crystal; symmetry; case; theory; result
c-boron nitride; -; Si–C complex (Si(B)–C(B)); r²SCAN; "pair binding energy for C(B)⁺¹ + Si(B)⁺¹ ⇌ (C(B)–Si(B))⁺² (energy cost of separating the pair) -0.81 eV; pair binding energy for C(B)⁻¹ + Si(B)⁺¹ ⇌ (C(B)–Si(B))⁰ (energy cost of separating the pair) 1.93 eV"
theta-aluminum(III) oxide; -; H–Mg complex (H(i)–Mg(Al)); HSE06; "pair binding energy for Mg(Al)⁰ + H(i)⁺¹ ⇌ (Mg(Al)–H(i))⁺¹ (energy cost of separating the pair) 0.45 eV; pair binding energy for Mg(Al)⁻¹ + H(i)⁺¹ ⇌ (Mg(Al)–H(i))⁰ (energy cost of separating the pair) 0.86 eV; pair binding energy for Mg(Al)⁻¹ + H(i)⁻¹ ⇌ (Mg(Al)–H(i))⁻² (energy cost of separating the pair) -0.41 eV"
Hf2N2S; P-3m1, trigonal; F replacing S, in the growth environment that most promotes this defect; r2SCAN with HSE06 band edges; "defect formation energy ΔH_D,q (q = +1, E_F = E_V) -0.46 eV; defect formation energy ΔH_D,q (q = 0, E_F = E_V) 1.29 eV"
zirconium oxide sulfide; P213, cubic; neutral O monovacancy, at the O-rich extreme; r²SCAN; "defect formation energy without geometry optimisation 6.09 eV; variation of the total magnetic moment 0.0 μB"